When TlPt$_5$Si in P4/mmm (biaxial ε$_∥$ = +1.5%, (001) plane) is calculated with PBE, the density of states N(E) averaged over approximately E$_F$ ± 0.2 eV is 0.521 states/eV per atom.